First-principles data

With HSE06, we obtain for a neutral Sn-on-Tl antisite defect (Sn_Tl) in S3 Sn2 Tl2 [C2/c] (28 atoms per supercell) a theoretical largest eigenvalue gap in the neighborhood of the Fermi level of 1.098 eV and a theoretical HOMO-LUMO gap of 0.000 eV.
With EV93, we obtain for the (001) surface of TlMnCl3 [Pnma] (21.7 Å film) a net magnetic moment μ of 1.0 μB/atom.
Calculations on the (010) surface of MgZnTe2 [Pna21] (17.7 Å film) with r²SCAN yield a CBM depth below vacuum of 3.1 eV.
With HSE06, we obtain for a Sb dopant on a W site (Sb_W) in Cr1 O4 W1 [Cmmm] (1 out of 4) (remark: not the ground state) a maximum local spin moment of 2.610 μB.
Calculations on a (001)-cut slab of Ba2 Co1 N2 (film thickness ~13 Å, plane indexed on the ordered lattice) with HSE06 yield a valence band maximum below the vacuum level of 1.8 eV.
With BEEF-vdW, we obtain for a (0001)-cut slab of Bi2 N1 Ti6 (around 14 Å in thickness, indices relative to the ordered structure's axes, outermost Bi exchanged for Sb) (remark: doubtful) a work function φ of 4.0 eV.
Calculations on Cl3 F1 Rb2 V1(100) surface [Immm] (4.2 Å thick) with HISS (remark: not the ground state) yield a valence band maximum below the vacuum level of 5.4 eV.
Calculations on O3-sodium cobalt oxide(112̄0) surface [R3̄m] (7.2 Å thick) with r²SCAN (remark: doubtful: the run may have ended in a false, metastable or unconverged electronic or spin state) yield a valence band maximum below the vacuum level of 4.6 eV.
Calculations on Ca2 In1 Pd1(110) surface [P4/mmm] (5.0 Å thick) with HSE06 yield a work function φ of 3.1 eV.
With rev-vdW-DF2, we obtain for a 2D sheet of In1 Sn1 Te1 [R3̄m] (1-layer slab) a valence band maximum below the vacuum level of 4.9 eV.
With LDA, we obtain for an As dopant on a Si site (As_Si) (site 2 of 3) in Ni2 Si3 V1 [R3m] (1 out of 12) a D(E) averaged from about 0.4 eV below to about 0.4 eV above E_F of 0.530 states/eV per atom.
With PBEsol, we obtain for a Zn dopant on an Ag site (Zn_Ag) in Ag1 F6 Fr2 [Fm3̄m] (1 out of 4) (remark: doubtful: a missing or small moment may come from starting with too little spin, or none) a D(E) averaged from about 0.4 eV below to about 0.4 eV above E_F of 0.602 states/eV per atom.
With r²SCAN, we obtain for Cd2 Hg3 S3 Se2(010) surface [Imm2] (4.2 Å thick) a valence band maximum below the vacuum level of 5.8 eV.
With PET-MAD-S 1.6 (machine-learned potential), we obtain for W substituting for Zr in Zr2Ni2Au [P4/mbm] (1 in 12) a substitution energy E_sub of 2.2 eV.
With HSE06, we obtain for the (100) surface of KBa2BiO5 [Immm] (8.6 Å film) a CBM depth below vacuum of 2.0 eV.
Calculations on a neutral Cu interstitial in K2Cd3SnP4 [P1] (30-atom cell, from the pure elements) with r²SCAN yield an E_f of 1.0 eV.